Calculated properties

NaAcPb2SeS3 (Imm2)
functional: HSE06
density: 6.339 g/cm³
mean distance to the nearest neighbour: 2.951 Å
lattice constant a: 6.040 Å
lattice constant b: 6.106 Å
lattice constant c: 11.93 Å
mean distance from S to its 6 nearest neighbours: 3.012 Å

ZrPt2Si2 (Fmmm)
functional: r2SCAN
density: 11.09 g/cm³
mean distance to the nearest neighbour: 2.474 Å
mean distance from Pt to its 4 nearest neighbours: 2.432 Å

Pt12Sn3Pb (Im-3m)
functional: r2SCAN
density: 18.19 g/cm³
mean distance to the nearest neighbour: 2.836 Å
lattice constant a: 8.094 Å
mean distance from Sn to its 12 nearest neighbours: 2.852 Å
mean distance from Pb to its 12 nearest neighbours: 2.891 Å

ZrSc7Si (Fmm2)
functional: r2SCAN
density: 3.547 g/cm³
mean distance to the nearest neighbour: 3.056 Å
lattice constant a: 4.218 Å
lattice constant b: 14.02 Å
lattice constant c: 13.75 Å
mean distance from Sc to its 12 nearest neighbours: 3.200 Å

ScGaSi2O7 (C2)
functional: r2SCAN
density: 3.925 g/cm³
mean distance to the nearest neighbour: 1.698 Å
lattice constant a: 6.375 Å
lattice constant b: 8.286 Å
lattice constant c: 4.637 Å
β of the conventional cell: 102.3 °

CaAgCu2Ni2 (Imm2)
functional: r2SCAN
density: 7.591 g/cm³
mean distance to the nearest neighbour: 2.607 Å
mean distance from Cu to its 6 nearest neighbours: 2.479 Å
mean distance from Ni to its 6 nearest neighbours: 2.473 Å

Ti2GaSnGe2 (P1)
functional: r2SCAN
density: 6.901 g/cm³
mean distance to the nearest neighbour: 2.667 Å
lattice constant a: 5.337 Å
lattice constant b: 5.342 Å
lattice constant c: 7.489 Å
mean distance from Ge to its 12 nearest neighbours: 2.946 Å

Ag2ZnCoTeO6 (C2)
functional: r2SCAN
density: 6.126 g/cm³
mean distance to the nearest neighbour: 1.995 Å
lattice constant a: 5.324 Å
lattice constant b: 9.200 Å
lattice constant c: 6.301 Å
β of the conventional cell: 98.07 °

La6InPb2 (P-62m)
functional: r2SCAN
density: 7.279 g/cm³
mean distance to the nearest neighbour: 3.356 Å
lattice constant a: 8.851 Å
lattice constant c: 4.582 Å
mean distance from Pb to its 9 nearest neighbours: 3.435 Å

Nb4PdPt5 (Cmmm)
functional: r2SCAN
density: 15.08 g/cm³
mean distance to the nearest neighbour: 2.790 Å
lattice constant a: 3.975 Å
lattice constant b: 20.26 Å
lattice constant c: 3.976 Å
mean distance from Pt to its 12 nearest neighbours: 2.837 Å

Ca3Zn9In2Ga (Fmm2)
functional: r2SCAN
density: 5.558 g/cm³
mean distance to the nearest neighbour: 2.661 Å
lattice constant a: 6.162 Å
lattice constant b: 18.17 Å
lattice constant c: 10.76 Å
mean distance from Ga to its 5 nearest neighbours: 2.537 Å

Sc2SiGeO7 (Imma)
functional: r2SCAN
density: 4.741 g/cm³
mean distance to the nearest neighbour: 1.871 Å
lattice constant a: 6.673 Å
lattice constant b: 6.709 Å
lattice constant c: 9.469 Å
mean distance from Si to its 6 nearest neighbours: 1.783 Å

V2Cr3MoMn6 (I4mm)
functional: r2SCAN
remark: doubtful: the cells may be in different spin or electronic states, so their differences needn't come from the stated change
density: 8.204 g/cm³
mean distance to the nearest neighbour: 2.433 Å
lattice constant a: 4.007 Å
lattice constant c: 17.23 Å
mean distance from Cr to its 8 nearest neighbours: 2.455 Å
mean distance from Mo to its 8 nearest neighbours: 2.516 Å

Ru4Co3Ir5 (C2)
functional: r2SCAN
density: 16.17 g/cm³
mean distance to the nearest neighbour: 2.615 Å
lattice constant a: 8.842 Å
lattice constant b: 7.933 Å
lattice constant c: 4.595 Å
β of the conventional cell: 100.7 °

Ru5Ni6Co (Immm)
functional: r2SCAN
density: 10.55 g/cm³
mean distance to the nearest neighbour: 2.533 Å
lattice constant a: 3.598 Å
lattice constant b: 7.441 Å
lattice constant c: 10.77 Å
mean distance from Ni to its 12 nearest neighbours: 2.572 Å

ordered Fe3Al0.75Ga0.25 (Imm2)
functional: PBEsol
density: 7.338 g/cm³
mean distance to the nearest neighbour: 2.470 Å
lattice constant a: 5.105 Å
lattice constant b: 8.233 Å
lattice constant c: 8.838 Å
mean distance from Ga to its 12 nearest neighbours: 2.560 Å